Calculated properties

ZrO2:Gd (Pca2₁, 6.25% cation-site substitution, 1.56% of O sites vacant for charge balance), +2% biaxially strained (111) film, disorder represented by a single Zr30Gd2O63 SQS, concerted polarization flip along the tetragonal pathway by r²SCAN+rVV10 (remark: the tetragonal structure is distorted) -> mean anion displacement relative to the cations 0.463 Å, path-averaged Z* per anion -1.99 e
SnF4 surface with (001) orientation, reaction Sn* + 4 F* + 4 SiCl4(g) → Sn vacancy + SnCl4(g) + 4 SiFCl3(g) at a top Sn atom (originally bonded to 6 F), 1.65 nm² surface cell by RPBE//r²SCAN+rVV10 (remark: r2SCAN+rVV10 missed its lab check on which materials etch) -> ΔE_overall per atom removed -1.74 eV
uncovered (110) face of tungsten, C atom (in C4H10Ga; bonded to 3 H and C; C-C 1.52 Å) of reacted GaEt3 (split into C4H10Ga (on W) and C2H5 (on W)), 0.88 nm⁻² coverage by RPBE ΔSCF on r²SCAN+rVV10 geometries (remark: its lab check passed, but had no case like this; other products may be lower) -> binding energy E_b of the carbon 1s level with respect to the Fermi energy after calibration to one experimental line 284.66 eV
uncovered (110) face of molybdenum, surface Mo atom (bonded to 10 Mo, and to O of the adsorbate; 0.1 Å above the adsorbate-free surface's top heavy atom; one of 3 alike) beside intact adsorbed acetic acid, 0.89 nm⁻² coverage by r²SCAN on r²SCAN+rVV10 geometries -> ground-state partial charge on Mo from Bader analysis 0.20 e, Bader charge on core-ionised Mo, counting the hole's positive charge -0.23 e, spread of initial-state Mo 3d5/2 binding-energy shifts over like sites (maximum minus minimum) 0.08 eV
Ta(110) slab with a single Ag-for-Ta substitution at 2.2 Å depth by BEEF-vdW on rescaled rev-vdW-DF2 geometries (remark: the same calculation in rev-vdW-DF2 missed its lab check on pure metals) -> Ag-for-Ta substitution energy vs. solid silver and tantalum 1.44 eV, energy change on moving the impurity to this site from an equivalent site 4.6 Å below the surface 0.54 eV
gaseous SnOBr2, name: dibromooxotin by CCSD(T)//ωB97X-D3(BJ) (remark: not checked against measurements) -> vertical ionisation energy (VIE) 10.15 eV, ionization energy (adiabatic) 9.70 eV, electron affinity (vertical) 1.70 eV, adiabatic electron affinity E_ea 2.92 eV, VDE of the anion 3.98 eV
bare anatase TiO2(101) slab, ordered monolayer of the carboxylic acid C7H6O2 (R-COOH → RCOO* + H*, R = phenyl, H* on a surface anion), Γ = 2.58 molecules nm⁻², 1/cell by rev-vdW-DF2 -> mean molecule–substrate bond count 2 per molecule, average length of the bonds between the molecule's oxygen and surface titanium 2.08 Å
amorphous indium-gallium oxide (1:2 In:Ga), O atom (bonded to 2 In and 1 Ga; 3.95 Å from the defect) at interstitial H (charge -1; as a hydroxyl; nearest metals Ga at 2.5 Å, In at 2.6 Å, Ga at 2.6 Å, In at 2.8 Å and Ga at 2.9 Å) by HSE06 on r²SCAN geometries (remark: such values missed their lab check; a learned potential made the glass; metals trap two of the electrons, and in HSE06 such forms are almost never as stable as charge +1; includes a lasting rearrangement of the glass) -> NQCC C_Q for ¹⁷O 2.69 MHz
amorphous indium-gallium oxide (3:1 In:Ga), In atom (with a share of the trapped electrons; neighbours O at 2.17, 2.25, 2.26, 2.28 and 2.42 Å; nearest metal In at 3.11 Å; 3.41 Å from the defect) at interstitial H (charge -1; as a hydroxyl; nearest metals In at 2.5 Å, In at 2.5 Å, In at 2.8 Å, In at 3.0 Å and In at 3.1 Å) by LAK on r²SCAN geometries (remark: such values missed their lab check, which had only other elements; a learned potential made the glass; it may ionize in a larger cell; metals trap two of the electrons, and in HSE06 such forms are almost never as stable as charge +1; includes a lasting rearrangement of the glass) -> ¹¹⁵In NMR quadrupolar coupling parameter C_Q -179 MHz, electric field gradient asymmetry parameter 0.74
alpha-alumina, Be_Al, charge state -1, off-center Be, phonon-carrier scattering neglected, directionally averaged by HSE06 (partly with r²SCAN force constants) + T-matrix and Boltzmann transport (remark: the same calculation in r2SCAN missed its lab check on dopants that give free carriers; the defect's scattering is probably a little low) -> phononic thermal conductivity at 300 K with 1 × 10¹⁷ defects per cubic centimeter 37.3 W m⁻¹ K⁻¹, phonon heat conductivity for 1 × 10¹⁸ defects per cubic centimetre at 300 K 37.3 W m⁻¹ K⁻¹, phonon contribution to the thermal conductivity at 300 K with 1 × 10¹⁹ defects per cm³ 36.7 W m⁻¹ K⁻¹, κ_ph (T = 300 K, N_def = 1 × 10²⁰ cm⁻³) 32.7 W m⁻¹ K⁻¹, phonon thermal conductivity at 300 K and a defect density of 1 × 10²¹ cm⁻³ 21.7 W m⁻¹ K⁻¹
dissociation of adsorbed Ru(OH) into Ru* and OH* on Ru(10-15) by harmonic transition-state theory on optB88-vdW//rev-vdW-DF2 (remark: the same calculation in rev-vdW-DF2 missed its lab check on barriers) -> log10 k_fwd (s⁻¹) at 200 °C 7.9, log10 k_fwd (s⁻¹) at 300 °C 8.8, log10 k_fwd (s⁻¹) at 400 °C 9.5, log10(k_rev/s⁻¹) at 300 °C, per site at unit coverages 7.7
vapor-phase conversion of TaCl5 and AlI3 into TaCl4I and AlClI2 by exchange of ligands by collision-limit rate theory on PW6B95-D3(BJ)//ωB97X-D3(BJ) (remark: not checked against measurements; no saddle was found, and the real rate may be far lower) -> upper-bound log₁₀[k_∞(100 °C)/(cm³ molec⁻¹ s⁻¹)] -9.9, upper-bound log₁₀[k_∞(200 °C)/(cm³ molec⁻¹ s⁻¹)] -9.8, upper-bound log₁₀[k_∞(300 °C)/(cm³ molec⁻¹ s⁻¹)] -9.8, upper-bound log₁₀[k_∞(400 °C)/(cm³ molec⁻¹ s⁻¹)] -9.7